Computed values

## GaN(10-10), with one OH on each top Ga and one H on each top N, etch step *Ga + *OH + HF(g) + NH3(g) → *Ga-F + H2O(g) + NH3(g) (HF turning OH into H2O, with NH3 as the proton's relay), 0.99 nm² cell
r2SCAN+rVV10 results
remark: the saddle covers only a later part of the step
Ga-F distance at the transition state (a bond that the reaction forms): 2.32 Å
N-H distance at the transition state (a bond that the reaction forms): 1.14 Å
O-H distance at the transition state (a bond that the reaction forms): 2.11 Å
scissile F–H bond length in the transition structure: 1.30 Å
scissile N–H bond length in the transition structure: 1.03 Å
scissile O–Ga bond length in the transition structure: 1.84 Å

## amorphous InGaZnO4 of low density (5.53 g/cm³), O atom (neighbours In at 2.10 Å (which has 5 O), In at 2.17 Å (5 O), In at 2.26 Å (6 O), In at 2.35 Å (6 O); 2.31 Å from the defect) at an O vacancy (charge +2; the missing O was bonded to 2 In and 2 Ga; nearest metals In at 2.3 Å, Ga at 2.5 Å, In at 2.6 Å, Ga at 3.0 Å and Ga at 3.3 Å), 1 eV broadening, energy scale calibrated to ZnO's measured peak
r2SCAN with a full core hole results
remark: such values missed their lab check; a learned potential made the glass
O K-edge absorption onset at a cross section of 0.25 Mb: 531.73 eV
O K-edge absorption centroid position in the 528–548 eV window: 537.81 eV
1st peak energy in O K-XANES (of 2 peaks): 533.1 eV
absorption peak position E_peak at the O K edge (peak 2 of 2): 538.2 eV

## iridium interstitial in amorphous WO3, mean over cells' lowest sites
DFT-r2SCAN results
remark: not checked against measurements; a learned potential made the glass; charge or spin leaves the guest in some cells; an electronic state is unsure
(2+/+) CTL above the VBM: 2.28 eV

## Ca5Zr4O13 [Cmc21]
r2SCAN+rVV10 with PBEsol's Born charges and ε∞ results
remark: not checked against measurements
ε(0) (at 0 K): 27.3